Calculated properties

## VCrPt₃ (C2/c)
r2SCAN results
average volume per atom: 14.6 Å3/atom

## Eu₅Pd₂ (C2/c)
r2SCAN results
free-carrier plasma frequency: 1.65 eV
√⟨v_F²⟩: 2.05 ×10⁵ m/s
ρ0 × λ: 42.4 ×10⁻¹⁶ Ω m²
ωp,min: 1.46 eV
max. plasma freq.: 1.79 eV
figure of merit ρλ along the optimal transport axis: 35.7 ×10⁻¹⁶ Ω m²

## BiCrWO6 (P42nm)
r2SCAN+U results
Pugh ratio (K/G): 2.44
speed of sound (longitudinal): 5.90 km/s
vt: 3.04 km/s
vm: 3.40 km/s
ΘD: 438 K
κph,min: 1.2 W m⁻¹ K⁻¹

## Sc₄ZrSb₅ (Immm)
r2SCAN+rVV10 results
minimum Sc–Sb interatomic distance: 2.92 Å
minimum Zr–Sb interatomic distance: 2.92 Å

## NaCuTiTeSe₂ (P2₁/m)
r2SCAN results
⟨V_Bader⟩(Na): 9.9 Å³
⟨V_Bader⟩(Cu): 13.8 Å³
⟨V_Bader⟩(Ti): 10.2 Å³
⟨V_Bader⟩(Te): 37.2 Å³
⟨V_Bader⟩(Se): 31.4 Å³

## CaMn2ZrO6 (R3)
r2SCAN+U results
average volume per atom: 11.6 Å3/atom

## CoAl₃ (P6₃/mmc)
r2SCAN results
principal component of the electric field gradient at the cobalt site: 3.11 ×10²¹ V/m²
η of the EFG at Co: 0.00
Co quadrupolar coupling magnitude: 31.6 MHz
highest nuclear quadrupole resonance frequency of cobalt: 6.78 MHz

## Hf₂Zr₃Ga₃ (P6₃/mcm)
r2SCAN results
average volume per atom: 20.1 Å3/atom

## Y2Pt3Al5 (Cmc21)
r2SCAN results
DOS at the Fermi level (SOC included): 0.42 per eV per atom
cohesion energy calculated with SO coupling: 5.24 eV atom⁻¹

## Co₂Sc₃B₂N₃ (I4/mmm)
r2SCAN results
saturation magnetisation μ_0M_s: 0.034 T
spin polarization P at the Fermi energy: -22 %

## Sc2ZrGa (P4/mmm)
r2SCAN results
net spin moment: 0.53 μB per atom

## NbCo₂Ir (Cmcm)
r2SCAN results
free-carrier plasma frequency: 3.32 eV
√⟨v_F²⟩: 3.32 ×10⁵ m/s
ρ0 × λ: 16.0 ×10⁻¹⁶ Ω m²
ωp,min: 2.81 eV
max. plasma freq.: 3.63 eV
figure of merit ρλ along the optimal transport axis: 13.3 ×10⁻¹⁶ Ω m²

## spinel CdSc₂S₄
r2SCAN results
principal component of the electric field gradient at the cadmium site: 0.00 ×10²¹ V/m²
principal component of the electric field gradient at the scandium site: -0.26 ×10²¹ V/m²
η of the EFG at Sc: 0.00
Sc quadrupolar coupling magnitude: 1.41 MHz
highest nuclear quadrupole resonance frequency of scandium: 0.302 MHz
principal component of the electric field gradient at the sulfur site: 4.59 ×10²¹ V/m²

## RbMnThS3 (Cmcm)
r2SCAN+rVV10 results
net spin moment: 0.67 μB per atom

## CaAgGe₂ (P2₁/m)
r2SCAN results
reflection dip wavelength λ_dip: 650 nm
R_min at the reflectivity dip: 39 %

## HfNbMo₆ (Amm2)
r2SCAN results
unscreened Drude plasma energy: 6.88 eV
minimum unscreened ħω_p over polarizations: 6.63 eV
lowest plasmon frequency: 11.12 eV
plasmonic quality factor −ε1/ε2 at 633 nm: 0.09
solar absorptance of an opaque sample: 32 %
visible light transmission (VLT) through a 10 nm film: 15 %